First-principles data

rev-vdW-DF2//r²SCAN+rVV10 run on dicobalt hexacarbonyl tert-butylacetylene adsorbed on Si(100)-(2×1), with one H on each dimer atom, adsorbed as the whole molecule, 0.42 per square nanometre (remark: not checked against measurements) finished: ΔE_ads (negative means binding) = -0.57 eV
HSE06-D3//r²SCAN+rVV10 run on Si2H6 adsorbed on dried amorphous SiO2, with strained, exposed Si and 1.4 free OH per nm², coverage 0.69 per nm², intact (remark: the same calculation in r2SCAN+rVV10 missed its lab check; one small patch, and a learned potential made the glass; the surface is metastable, as it has a lower form; at best metastable, as a reacted form is lower in r2SCAN+rVV10) finished: ΔE_ads (negative means binding) = -0.66 eV
r²SCAN+rVV10 run on Hf(NEtMe)4 adsorbed on amorphous Al2O3 with 7.2 F per nm², adsorbed as the whole molecule, 0.45 per square nanometre (remark: not checked against measurements; one small patch, and a learned potential made the glass; the surface is metastable, as it has a lower form; a bond of the surface opens) finished: ΔE_ads (negative means binding) = -2.79 eV
RPBE//rev-vdW-DF2 run on atomic Zn on Co(0001) (remark: the same calculation in rev-vdW-DF2 missed its lab check) finished: binding energy to the surface (negative if bound) = -0.95 eV, formation energy with respect to Zn(s) = -0.22 eV
rev-vdW-DF2//r²SCAN+rVV10 run on NH3 on amorphous Si3N4 bearing F and NH at 4.3 and 4.3 per nm², respectively, adsorbed as the whole molecule, 0.86 per square nanometre (remark: not checked against measurements; one small patch, and a learned potential made the glass; the surface is metastable, as it has a lower form) finished: ΔE_ads (negative means binding) = -0.75 eV
HSE06-D3//r²SCAN+rVV10 run on PH3 adsorbed on bare hexagonal La2O3(0001), coverage 0.83 per nm², intact (remark: not checked against measurements) finished: ΔE_ads (negative means binding) = -0.52 eV
HSE06-D3//r²SCAN+rVV10 run on InCp adsorbed on hydroxylated wurtzite ZnO(0001), with 5.6 bridging OH per nm², adsorbed as the whole molecule, 0.92 per square nanometre (remark: not checked against measurements; partly dissociated, with a bond stretched by over 18%; the slab has an unscreened polarization field; a bond of the surface opens) finished: ΔE_ads (negative means binding) = -1.51 eV
r²SCAN+rVV10 run on AlH3(NMe3) adsorbed on bare Ru(0001), adsorbed as the whole molecule, 0.99 per square nanometre (remark: this method missed its lab check) finished: ΔE_ads (negative means binding) = -4.70 eV
HSE06-D3//r²SCAN+rVV10 run on NH2 on hydroxylated monoclinic HfO2(-111) with 2.3 terminal and 2.3 bridging OH per nm², adsorbed as the whole molecule, 0.76 per square nanometre (remark: not checked against measurements) finished: ΔE_ads (negative means binding) = -1.22 eV
r²SCAN+rVV10 run on SiMe3(NHSiMe3) adsorbed on bare monoclinic ZrO2(-111), coverage 0.75 per nm², intact (remark: not checked against measurements; at best metastable, as a reacted form is lower in r2SCAN+rVV10) finished: ΔE_ads (negative means binding) = -1.38 eV
rev-vdW-DF2 run on SiF2 adsorbed on TiN(111), with a full layer of NH in the places of the next N, coverage 1.08 per nm², intact (remark: not checked against measurements; an idealized termination) finished: ΔE_ads (negative means binding) = -2.28 eV
rev-vdW-DF2 run on H2 adsorbed on bare Mo(110), coverage 0.89 per nm², intact (remark: the same calculation in r2SCAN+rVV10 missed its lab check; at best metastable, as a reacted form is lower in r2SCAN+rVV10) finished: ΔE_ads (negative means binding) = -0.40 eV